Computed values

crystal; symmetry; case; theory; result
tungsten carbide; P-6m2, #187; V_W–He complex, He adjacent to 6 C and 8 W; r2SCAN meta-GGA; "He vibrational energy ħω (lowest of three modes, frozen host lattice) 68 meV; He LVM energy (middle of 3 modes, fixed host) 68 meV; ħω_max of the three He modes (fixed host) 85 meV"
zirconium disilicide; Cmcm, #63; He interstitial (He_i), lowest-energy site, He coordinated by 5 Si; r2SCAN meta-GGA; "He vibrational energy ħω (lowest of three modes, frozen host lattice) 80 meV; He LVM energy (middle of 3 modes, fixed host) 81 meV; ħω_max of the three He modes (fixed host) 88 meV"
OsAl; Pm-3m; He migration by the interstitial mechanism, at the highest saddle for diffusion in three dimensions, He next to 1 Os and 2 Al; r2SCAN meta-GGA; "lower He vibrational frequency ħω normal to the jump path in a rigid host lattice 58 meV; vibrational quantum of He for the higher of two modes orthogonal to the reaction coordinate (rigid host) 128 meV"
nickel monoaluminide; Pm-3m, #221; He interstitial (He_i), most favorable position, He surrounded by 1 Ni and 1 Al atoms; r2SCAN meta-GGA; "He vibrational energy ħω (lowest of three modes, frozen host lattice) 55 meV; He LVM energy (middle of 3 modes, fixed host) 55 meV; ħω_max of the three He modes (fixed host) 80 meV"